According to DFT-r2SCAN, δ′-niobium nitride [#194] (uniaxial ε_[0001] = +3%, ε⊥ = 0) has a DOS near EF (about ±0.2 eV) of 0.183 states/eV per atom, a Fermi-surface average of vF of 3.687 10⁵ m/s, a strain energy of 19.13 meV per atom and a uniaxial stress σ (positive in tension) of 18.55 GPa.
At the LDA+SOC level, hcp Hf [P63/mmc] shows a DOS near EF (about ±0.2 eV) of 0.869 states/eV per atom.
At the DFT (LDA) level, a sheet of WHfSTe3 (on the lattice of WMoSTe3) shows a DOS near EF (about ±0.2 eV) of 0.607 states/eV per atom.
At the DFT (LDA) level, ordered Sn₀.₁₂₅Si₀.₃₇₅Ge₀.₅ [#156] ([0001], [11̄00] shear strain component = +3%) shows a DOS near EF (about ±0.2 eV) of 0.108 states/eV per atom, a strain energy of 2.433 meV per atom and a shear stress of 1.161 GPa.
According to DFT-PBE, NiZnSn2 [P-3m1] (at 7.5 GPa) has a DOS near EF (about ±0.2 eV) of 0.348 states/eV per atom and a Fermi-surface average of vF of 9.498 10⁵ m/s.
According to DFT-PBEsol, VNbTi₂N₄ [#47] (biaxial ε∥ = -2%, (001) plane) has a DOS near EF (about ±0.2 eV) of 0.538 states/eV per atom and an average in-plane stress (tensile positive) of -12.45 GPa.
At the DFT (LDA) level, CuNi [#12] (uniaxial ε_[010] = +2.4%, ε⊥ = 0) (remark: doubtful) shows a DOS near EF (about ±0.2 eV) of 1.054 states/eV per atom.
At the LAK level, Nb₂TaN₃ [#187] (biaxial ε∥ = +2.25%, (0001) plane) shows a DOS near EF (about ±0.2 eV) of 0.048 states/eV per atom.